Calculated properties

Compound & Space group & Case & Theory & ¹³C hyperfine tensor eigenvalue with the smallest absolute value [MHz] & Intermediate-magnitude principal value of the ¹³C hyperfine tensor [MHz] & ¹³C hyperfine principal value A_zz (largest in magnitude) [MHz] & Part of the ¹³C hyperfine constant a_iso due to core-electron spin polarization [MHz] \\
\hline
4H-SiC & P63mc & Cl on C's site next to interstitial O, 4H polytype, charge 0, spin 1/2, on the quasi-cubic site of C, about Cs symmetry, nucleus: C with 4 Si at 1.87 to 1.89 Å, 4.34 Å from the atom with the most spin, mean of 2 alike & HSE06 hybrid DFT & 30.9 & 30.9 & 34.1 & -0.24 \\